An inhibitor layer of (dimethylamino)trimethylsilane (bound by SiMe3(NMe2) → SiC5H14N* + ½ H2) on bare NiSi(010), in the setting Pnma, whose b is the shortest axis (1.13 nm² cell) was studied in r2SCAN+rVV10 (remark: this method missed its lab check on layers' densities and losses; another form might fill its gaps; the full layer is bonded otherwise than a lone molecule; the slab has a lower form), where its full-layer coverage, until sites run out or further molecules gain over 0.5 eV less than the first equals 0.9 molecules per nm².
Within optB88-vdW//r2SCAN+rVV10, an inhibitor layer of aniline (bound by aniline → C6H6N* + H*) on clean RuO₂ (110) facet (surface cell area 1.18 nm²) (remark: r2SCAN+rVV10 missed its lab check on layers' densities and losses; another form of the layer is likelier; its electronic state is in doubt) is found to have a full-layer coverage, until sites run out or further molecules gain over 0.6 eV less than the first of 2.6 molecules per nm².
An inhibitor layer of (diethylamino)trimethylsilane (bound by SiMe3(NEt2) + H* → SiC3H9* + C4H11N) on amorphous SiO2 with 4.1 OH per nm² (1.45 nm² cell) was studied in optB88-vdW//r2SCAN+rVV10 (remark: r2SCAN+rVV10 missed its lab check on layers' densities and losses; one patch of a glass that a learned potential made; the slab has a lower form), where its full-layer coverage, until sites run out or further molecules gain over 0.5 eV less than the first equals 2.8 molecules per nm².
Within RPBE//r2SCAN+rVV10, an inhibitor layer of diethyl sulfide (bound by Et2S → C4H9S* + ½ H2) on clean (111) surface of copper (surface cell area 1.48 nm²) (remark: r2SCAN+rVV10 missed its lab check on layers' densities and losses; the full layer is unfavourable at 200 °C and 100 Pa) is found to have a full-layer coverage, until sites run out or further molecules gain over 0.5 eV less than the first of 2.7 molecules per nm².
An inhibitor layer of octylphosphonic acid (bound by OctPO3H2 → OctPO3H2*) on amorphous Al₂O₃ surface with an OH density of 7.2 nm⁻² (surface cell area 1.11 nm²) was studied in optB88-vdW//r2SCAN+rVV10 (remark: r2SCAN+rVV10 missed its lab check on layers' densities and losses; one patch of a glass that a learned potential made; some protons have moved; the slab has a lower form), where its full-layer coverage, until sites run out or further molecules gain over 0.8 eV less than the first equals 4.5 molecules per nm².
An inhibitor layer of iodoethane (bound by EtI → C2H4* + I* + ½ H2) on bare W(110) (1.48 nm² cell) was studied in optB88-vdW//r2SCAN+rVV10 (remark: r2SCAN+rVV10 missed its lab check on layers' densities and losses; the first product reacted further), where its full-layer coverage, until sites run out or further molecules gain over 1.7 eV less than the first equals 2.7 molecules per nm².
Within optB88-vdW//r2SCAN+rVV10, an inhibitor layer of butanethiol (bound by BuSH + OH* → C4H9S* + H2O) on amorphous InGaZnO₄ surface with an OH density of 6.9 nm⁻² (surface cell area 1.16 nm²) (remark: r2SCAN+rVV10 missed its lab check on layers' densities and losses; one patch of a glass that a learned potential made; the slab has a lower form) is found to have a full-layer coverage, until sites run out or further molecules gain over 1.0 eV less than the first of 6.0 molecules per nm².
Within r2SCAN+rVV10, an inhibitor layer of trimethoxy(propyl)silane (bound by Si(nPr)(OMe)3 + H* → SiC5H13O2* + CH4O) on β-Si3N4(0001) with 6.0 OH and 6.0 NH per nm² (1.50 nm² cell) (remark: this method missed its lab check on layers' densities and losses; the slab has a lower form; this layer may not form) is found to have a full-layer coverage, until sites run out or further molecules gain over 0.5 eV less than the first of 2.0 molecules per nm².
Within rev-vdW-DF2//r2SCAN+rVV10, an inhibitor layer of pyridine (bound by pyridine → pyridine*) on bare Ru(0001) (1.57 nm² cell) (remark: r2SCAN+rVV10 missed its lab check on layers' densities and losses) is found to have a full-layer coverage, until sites run out or further molecules gain over 1.1 eV less than the first of 2.5 molecules per nm².
An inhibitor layer of (dimethylamino)trimethylsilane (bound by SiMe3(NMe2) → SiC3H9* + C2H6N*) on clean C54-TiSi₂(001) surface (surface cell area 1.57 nm²) was studied in rev-vdW-DF2//r2SCAN+rVV10 (remark: r2SCAN+rVV10 missed its lab check on layers' densities and losses; its electronic state is in doubt; the slab has a lower form), where its full-layer coverage, until sites run out or further molecules gain over 0.5 eV less than the first equals 1.3 molecules per nm².
An inhibitor layer of aniline (bound by aniline → C6H6N* + H*, opening a bond of the surface) on (2×1)-reconstructed Si₀.₅Ge₀.₅(100) with each dimer atom capped by one H (surface cell area 1.22 nm²) was studied in optB88-vdW//r2SCAN+rVV10 (remark: r2SCAN+rVV10 missed its lab check on layers' densities and losses; this layer may not form), where its full-layer coverage, until sites run out or further molecules gain over 0.5 eV less than the first equals 3.3 molecules per nm².
An inhibitor layer of 1,3-dimethylimidazol-2-ylidene (bound by IMe + H* → C5H9N2*) on amorphous HfO₂ surface with an OH density of 6.7 nm⁻² (surface cell area 1.19 nm²) was studied in HSE06-D3(BJ)//r2SCAN+rVV10 (remark: r2SCAN+rVV10 missed its lab check on layers' densities and losses; one more molecule would fit; one patch of a glass that a learned potential made), where its full-layer coverage, until sites run out or further molecules gain over 0.5 eV less than the first equals 0.8 molecules per nm².
An inhibitor layer of acetylacetone (enol) (bound by Hacac → C5H7O2* + ½ H2) on bare Co(0001) (1.47 nm² cell) was studied in optB88-vdW//r2SCAN+rVV10 (remark: r2SCAN+rVV10 missed its lab check on layers' densities and losses), where its full-layer coverage, until sites run out or further molecules gain over 0.9 eV less than the first equals 2.7 molecules per nm².
Within r2SCAN+rVV10, an inhibitor layer of imidazole (bound by imidazole → C3H3N2* + ½ H2) on clean TiN (100) facet (surface cell area 1.78 nm²) (remark: this method missed its lab check on layers' densities and losses) is found to have a full-layer coverage, until sites run out or further molecules gain over 0.6 eV less than the first of 3.9 molecules per nm².
Within rev-vdW-DF2//r2SCAN+rVV10, an inhibitor layer of aniline (bound by aniline + OH* → C6H6N* + H2O) on native oxide of Co metal (wurtzite CoO(0001) model, 5.7 bridging OH groups per nm²) (surface cell area 1.40 nm²) (remark: r2SCAN+rVV10 missed its lab check on layers' densities and losses; this method nearly closes the oxide's gap) is found to have a full-layer coverage, until sites run out or further molecules gain over 0.5 eV less than the first of 3.6 molecules per nm².
Within optB88-vdW//r2SCAN+rVV10, an inhibitor layer of butanal (bound by butanal + H* → C4H9O*) on Si(100)-(2×1), with one H on each dimer atom (1.18 nm² cell) (remark: r2SCAN+rVV10 missed its lab check on layers' densities and losses; this layer may not form) is found to have a full-layer coverage, until sites run out or further molecules gain over 0.5 eV less than the first of 6.8 molecules per nm².
Within r2SCAN+rVV10, an inhibitor layer of pinacolborane (bound by HBpin → BC6H12O2* + ½ H2) on clean (110) surface of molybdenum (surface cell area 1.54 nm²) (remark: this method missed its lab check on layers' densities and losses; this form may be reached only by further steps) is found to have a full-layer coverage, until sites run out or further molecules gain over 1.8 eV less than the first of 2.6 molecules per nm².